We ran HSE06 on r²SCAN geometries on an O atom (bonded to 1 Ga and 2 Zn; 3.27 Å from the defect) at interstitial H (charge +1; as a hydroxyl; nearest metals Zn at 2.4 Å, Ga at 2.5 Å, Zn at 2.6 Å, Zn at 2.8 Å and Zn at 2.9 Å) in amorphous In-Ga-Zn-O (In:Ga:Zn = 1:3:6) (remark: such values missed their lab check; a learned potential made the glass) and found that its ¹⁷O NMR quadrupolar coupling parameter C_Q is 5.63 MHz. We ran r²SCAN on an O atom (bonded to 2 In and 1 Ga at 1.86 to 2.08 Å) in amorphous In-Ga-Zn-O (In:Ga:Zn = 3:1:1) (melt-quench model no. 1, without defects) (remark: such values missed their lab check; a learned potential made the glass) and found that its ¹⁷O NMR quadrupolar coupling parameter C_Q is 5.40 MHz and its asymmetry parameter η of the electric field gradient tensor is 0.35. We ran LAK on r²SCAN geometries on an O atom (bonded to 1 In, 2 Ga and 1 Zn; 3.55 Å from the defect) at interstitial H (charge -1; as H on metal; nearest metals In at 1.8 Å, In at 2.8 Å, Zn at 3.1 Å, Ga at 3.1 Å and Zn at 3.3 Å) in InGaZnO$_{4}$ quenched into the amorphous state at 270 K ps⁻¹ (remark: such values missed their lab check; a learned potential made the glass; usually not the lowest form at this charge) and found that its ¹⁷O NMR quadrupolar coupling parameter C_Q is -3.07 MHz. We ran HSE06 on r²SCAN geometries on an O atom (bonded to 3 In at 2.02 to 2.05 Å) in amorphous In$_{2}$O$_{3}$ (a-In$_{2}$O$_{3}$) (melt-quench model no. 2, without defects) (remark: such values missed their lab check; a learned potential made the glass) and found that its ¹⁷O NMR quadrupolar coupling parameter C_Q is 5.77 MHz. We ran r²SCAN on an O atom (bonded to 3 In; 3.94 Å from the defect) at interstitial H (charge -1; as H on metal; nearest metals In at 1.9 Å, In at 2.2 Å, In at 2.6 Å, In at 3.2 Å and In at 3.3 Å) in amorphous In-Ga-Zn-O (In:Ga:Zn = 10:1:1) (remark: such values missed their lab check; a learned potential made the glass; usually not the lowest form at this charge) and found that its ¹⁷O NMR quadrupolar coupling parameter C_Q is 4.92 MHz and its asymmetry parameter η of the electric field gradient tensor is 0.29. When an O atom (bonded to 3 In and 1 Zn; 3.10 Å from the defect) at an O vacancy (charge +2; the missing O was bonded to 2 In, 1 Ga and 1 Zn; nearest metals In at 2.0 Å, Zn at 2.3 Å, Ga at 2.3 Å, In at 2.7 Å and In at 3.4 Å) in amorphous In-Ga-Zn-O (In:Ga:Zn = 4:2:3) is calculated with LAK on r²SCAN geometries (remark: such values missed their lab check; a learned potential made the glass; the structure isn't a minimum in HSE06), the ¹⁷O NMR quadrupolar coupling parameter C_Q is -1.96 MHz. We ran LAK on r²SCAN geometries on an O atom (bonded to 1 In and 2 Ga at 1.85 to 2.14 Å) in amorphous In-Ga-Zn-O (In:Ga:Zn = 2:1:1) (melt-quench model no. 6, without defects) (remark: such values missed their lab check; a learned potential made the glass) and found that its ¹⁷O NMR quadrupolar coupling parameter C_Q is 4.61 MHz. When an O atom (bonded to 1 Ga and 3 Zn; to 1 Ga and 2 Zn without the defect; 3.02 Å from the defect) at an O vacancy (charge 0; the missing O was bonded to 3 Ga; nearest metals Ga at 1.5 Å, Ga at 1.7 Å, Ga at 2.7 Å, Zn at 3.1 Å and Zn at 3.2 Å) in non-crystalline Ga-Zn oxide of metal composition Ga:Zn = 1:1 is calculated with r²SCAN (remark: such values missed their lab check; a learned potential made the glass), the ¹⁷O NMR quadrupolar coupling parameter C_Q is -2.59 MHz and the asymmetry parameter η of the electric field gradient tensor is 0.54.